When the reaction [C2H3O2]* + HfCpCl3 → Cl* + [C2H3O2]Hf(C5H5)Cl2* (HfCpCl3 = trichloro(cyclopentadienyl)hafnium) at a full inhibitor layer of acetic acid (bound by AcOH → C2H3O2* + ½ H2; 7.4 per nm²) on clean W(110) (1.48 nm² surface unit cell) is calculated with r2SCAN+rVV10 (remark: not checked against measurements; from a constrained structure, not a true saddle), the transition-state level, with the zero of energy at the separated reactants is 3.90 eV and the transition-state energy relative to the adsorbed state is 4.48 eV.
When the reaction Ru(tmm)(CO)3 → Ru(tmm)(CO)2* + CO (Ru(tmm)(CO)3 = tricarbonyl(trimethylenemethane)ruthenium) at a full inhibitor layer of 2,2,6,6-tetramethyl-3,5-heptanedione (enol) (bound by Hthd + OH* → C11H19O2* + H2O; 1.4 per nm²), less one molecule per cell, on amorphous SiO2 film surface with an areal OH density of 4.1/nm² (1.45 nm² surface unit cell) is calculated with rev-vdW-DF2//r2SCAN+rVV10 (remark: not checked against measurements; from a constrained structure, not a true saddle; one patch of a glass that a learned potential made; the constraint may raise the top; the slab has a lower form), the transition-state level, with the zero of energy at the separated reactants is 1.62 eV, the transition-state energy relative to the adsorbed state is 2.31 eV and the transition-state energy difference between the inhibited and uninhibited surfaces (inhibited − uninhibited, each at its best site) is 0.53 eV.
We ran rev-vdW-DF2//r2SCAN+rVV10 on the reaction [CH3O3S]* + Hf(NMe2)4 → NMe2* + [CH3O3S]Hf(NMe2)3* (Hf(NMe2)4 = tetrakis(dimethylamido)hafnium) at a full inhibitor layer of methanesulfonic acid (bound by MeSO3H → CH3SO3* + ½ H2; 5.7 per nm²) on clean Ru(0001) (1.57 nm² surface unit cell) (remark: not checked against measurements; a surface atom is drawn up, over an unknown barrier; from a constrained structure, not a true saddle; includes a rearrangement of the surface) and found that its transition-state level, with the zero of energy at the separated reactants is 4.69 eV and its transition-state energy relative to the adsorbed state is 5.27 eV.
We ran rev-vdW-DF2//r2SCAN+rVV10 on the reaction Hf(NMe2)4 → HfC8H24N4(H)* (in which the surface's O-H bond parts, with what it took from the surface in brackets; Hf(NMe2)4 = tetrakis(dimethylamido)hafnium) at a full inhibitor layer of trimethoxy(phenyl)silane (bound by SiPh(OMe)3 + H* → SiC8H11O2* + CH4O; 2.5 per nm²) on amorphous HfO2 film surface with an areal OH density of 6.7/nm² (1.19 nm² surface unit cell) (remark: not checked against measurements; a surface atom is drawn up, over an unknown barrier; an unconfirmed saddle; one patch of a glass that a learned potential made) and found that its transition-state level, with the zero of energy at the separated reactants is 0.93 eV, its transition-state energy relative to the adsorbed state is 1.64 eV and its transition-state energy difference between the inhibited and uninhibited surfaces (inhibited − uninhibited, each at its best site) is 2.81 eV.
When the reaction O-H* + AlMe2(OiPr) → O-AlMe2* + iPrOH (AlMe2(OiPr) = isopropoxodimethylaluminium) at a full inhibitor layer of acetylacetone (enol) (bound by Hacac + OH* → C5H7O2* + H2O; 3.6 per nm²), less one molecule per cell, on amorphous Al2O3 film surface with an areal OH density of 7.2/nm² (1.11 nm² surface unit cell) is calculated with rev-vdW-DF2//r2SCAN+rVV10 (remark: not checked against measurements; from a constrained structure, not a true saddle; one patch of a glass that a learned potential made; the slab has a lower form), the transition-state level, with the zero of energy at the separated reactants is -0.60 eV, the transition-state energy relative to the adsorbed state is 0.50 eV and the transition-state energy difference between the inhibited and uninhibited surfaces (inhibited − uninhibited, each at its best site) is 1.56 eV.
We ran r2SCAN+rVV10 on the reaction [C11H19O2]* + Ru(EtCp)2 → EtCp* + [C11H19O2]Ru(EtCp) (Ru(EtCp)2 = bis(ethylcyclopentadienyl)ruthenium) at a full inhibitor layer of 2,2,6,6-tetramethyl-3,5-heptanedione (enol) (bound by Hthd + NH2* → C11H19O2* + NH3; 1.7 per nm²), less one molecule per cell, on amorphous Si3N4 with surface densities of 4.3 NH2 and 4.3 NH per nm² (1.16 nm² surface unit cell) (remark: not checked against measurements; from a constrained structure, not a true saddle; its edge-sharing tetrahedra may be unusually reactive; one patch of a glass that a learned potential made; the reference layer relaxed to a lower form; the slab has a lower form) and found that its transition-state level, with the zero of energy at the separated reactants is 6.50 eV.
When the reaction MoO2Cl2 → MoO2Cl* + Cl* at a full inhibitor layer of bis(dimethylamino)dimethylsilane (bound by SiMe2(NMe2)2 → SiC6H17N2* + ½ H2; 1.2 per nm²), less one molecule per cell, on bare Pt(111) (1.67 nm² cell) is calculated with optB88-vdW//r2SCAN+rVV10 (remark: not checked against measurements), the transition-state level, with the zero of energy at the separated reactants is -1.44 eV, the transition-state energy difference between the inhibited and uninhibited surfaces (inhibited − uninhibited, each at its best site) is -0.33 eV and the reaction energy from the separated reactants to the adsorbed products is -1.69 eV.
When the reaction Si-Si + H2O → Si-OH + H-Si of one molecule with one Si-Si bond in non-crystalline SiC hydrogenated to 42 at.% H (cell formula Si40C44H60) (min. found across such bonds) is calculated with PBE0-D3(BJ) on r2SCAN+rVV10 geometries (remark: barely checked against measurements; the glass is a bond-switching model; probably about 0.2 eV too low, to judge by coupled cluster on molecules), the transition state energy E_TS (referenced to the free gas and pristine glass) is 1.42 eV.